Formula, Symmetry, System, Theory, Remark, Result, expt.
ZB InP, -, C substituting for P, r2SCAN+rVV10 with HSE06 band edges + a hydrogenic model with r2SCAN's band mass, this method missed its lab check, (0/-) charge transition level above the VBM 0.04 eV; (0/-) charge transition level below the CBM 1.37 eV, "InP (F-43m): defect level above the valence band = 41.3 meV (for C, acceptor), defect level above the valence band = 0.04 eV (for C, acceptor)"
gaseous SrI⁻, -, "singlet, anion of: strontium monoiodide", ωB97X-D3(BJ), -, stockholder (Hirshfeld) charge on Sr -0.46 e; stockholder (Hirshfeld) charge on I -0.54 e, -
single W atom on freestanding h-BN monolayer with a 21.8° tilt grain boundary of pentagon-heptagon (5-7) pairs containing B-B bonds, -, -, RPBE on r2SCAN+rVV10 geometries, the same calculation in r2SCAN+rVV10 missed its lab check, "E_bind at the most favourable binding site, free-atom reference, positive when bound 0.57 eV; transition-state energy for penetration relative to the free atom 0.74 eV; energy change from an adatom on the pristine sheet to the most stable site -0.68 eV; transition-state energy of through-layer migration, adatom on the pristine layer as reference 0.62 eV", -
interstitial Ga in amorphous SiO2, -, "charge state q = +2, lowest-energy site per supercell, averaged over supercells", r2SCAN, this method missed its lab check; a learned potential made the glass, distance from Ga to its nearest neighbor 1.89 Å, -
twofold-coordinated N with a dangling bond (bonded to two Si) near the Si4O5N2/Si(001) interface, -, "3.7 Å into the amorphous Si4O5N2 from interface 2, total charge 0, reaction: N-H + H′2 → N-H′ + HH′", RPBE, one path at one site in one model; not checked against measurements, energy barrier from the initial state to the transition state 3.29 eV; backward barrier 3.02 eV; ΔE = E_final − E_initial 0.27 eV, -
HfSi (hafnium silicide), Pnma, stoichiometric composition, RPBE + transition-state theory with r2SCAN vibrations, the same calculation in r2SCAN missed its lab check on diffusion in compounds; a lower path may exist, "diffusion activation energy Q of Hf along [010] for net transport, not tracer diffusion, at 300 °C 5.14 eV; log10 D_Hf (cm²/s) at 100 °C, ∥ b, net transport, not tracer -69.6; log10 D_Hf (cm²/s) at 300 °C, ∥ b, net transport, not tracer -45.4; log10 D_Hf (cm²/s) at 400 °C, ∥ b, net transport, not tracer -38.7", -
Li2RhAl, F-43m, -, r2SCAN, not checked against measurements, "open-sheet share of the Fermi surface area 54 %; relative Fermi surface area of closed hole-like pockets 37 %; closed electron pockets, proportion of FS area 10 %", -
bromellite (BeO), -, B substituting for O, G₀W₀@r2SCAN + r2SCAN relaxation energies, an unsure finite-size correction; may be too deep; the host's gap may be too narrow; not converged with the cell's size; not checked against measurements, (5+/3+) charge transition level above the VBM 2.68 eV; (3+/2+) charge transition level above the VBM 4.71 eV, -
amorphous Al2O3 with 7.2 OH/nm², -, "reaction MoCp2H2 → MoH(C5H5)2* + H* (MoCp2H2 = bis(cyclopentadienyl)dihydridomolybdenum), 10 Pa gas pressure, 1.11 nm² cell", transition-state theory on optB88-vdW//r2SCAN+rVV10, "r2SCAN+rVV10 missed its lab check on sticking probabilities; one patch of a glass that a learned potential made; the product can fall back, so it assumes a further step that takes 1 s; the slab has a lower form; with estimated vibrations", "log₁₀ of the net reaction rate per surface site (s⁻¹) at 150 °C, side reactions ignored -20.5; log₁₀ of the net reaction rate per surface site (s⁻¹) at 250 °C, side reactions ignored -18.8; log₁₀ of the net reaction rate per surface site (s⁻¹) at 350 °C, side reactions ignored -18.0; log₁₀ of the net reaction rate per surface site (s⁻¹) at 450 °C, side reactions ignored -17.4", -
polar orthorhombic (Pca21) Hf0.5Zr0.5O2 with La on 12.5% of the cation sites and W on 6.25% of the cation sites, -, "stress-free, one quasi-random Hf13Zr13La4W2O64 cell", r2SCAN, not checked against measurements, bulk modulus (Voigt–Reuss–Hill average) 140 GPa; VRH shear modulus 73 GPa, -
SF6 adsorbed on the bare (111) facet of Cu, -, "coverage 1.14 per nm², reacted: split into SF3 (unbound) and 3 × F (on Cu), 3 S-F bonds opened", vdW-DF2, the same calculation in r2SCAN+rVV10 missed its lab check; other products may be lower, E_ads for reactive adsorption from the gas phase (negative if exothermic) -3.20 eV, -
amorphous phase of InGaZnO4 (270 K/ps quench), -, "O atom (bonded to 3 In and 1 Zn; 2.99 Å from the defect) at an O vacancy holding one H (charge -1; as H on metal; the missing O was bonded to 2 In, 1 Ga and 1 Zn; nearest metals Ga at 1.8 Å, Zn at 1.9 Å, In at 2.3 Å, In at 3.5 Å and In at 3.6 Å)", LAK on r2SCAN geometries, "such values missed their lab check; a learned potential made the glass; metals trap two of the electrons, and in HSE06 such forms are almost never as stable as charge +1; includes a lasting rearrangement of the glass", NQCC C_Q for ¹⁷O 3.37 MHz, -
the aqueous oxidation of the Si-H bond of Si(SiH3)2(OH)-H (a cluster model of silicon) by H2O2, -, "3 further explicit waters, etchant at 1 mol/L, multistep oxidation", ωB97M-V/C-PCM//B3LYP-D4, "this method missed its lab check; probably too high, as this functional overestimates saddles with a long O-O bond", "Gibbs energy of the second transition state relative to the separated reactants (H-O forms, Si-H breaks, O-O breaks and 2 H transfers, 25 °C) 129.7 kJ/mol", -
gas-phase electron-impact dissociative ionization RuCl2(CO)4 + e⁻ → Cl⁺ + RuCl(CO)4 + 2e⁻, -, -, r2SCAN-D4//ωB97X-D3(BJ), not checked against measurements, 0 K thermochemical limit for the reaction 16.09 eV, -
"loss of one H atom from adsorbed CH3CH2CH2C to the Ni/Si-terminated NiSi(111) surface, leaving CH3CH2CHC* and H*", -, -, rev-vdW-DF2, this method missed its lab check, reaction barrier measured from the adsorbed reactant 0.72 eV, -
(001) face of bare monoclinic WO3, -, "ordered monolayer of the thiol C18H38S (R-SH → RS* + H*, R = octadecyl, H* on a surface anion), 1-molecule cell, 1.84 molecules/nm²", rev-vdW-DF2, "this kind of calculation missed its lab check; such changes were mostly too negative; protons moved, so the layer isn't quite the equation's product", "ΔΦ (vacuum level shift, no band bending) -1.20 eV", -